Computed values

Q: What does r2SCAN+rVV10 give for ZnCu₃Ti (Cmcm, #63)?
A: The net magnetization is 0.00 μ_B/atom.

Q: What does r²SCAN give for Zn₃K₂O₄ (110) (C2/c, #15)?
A: The surface energy is 0.49 J m⁻².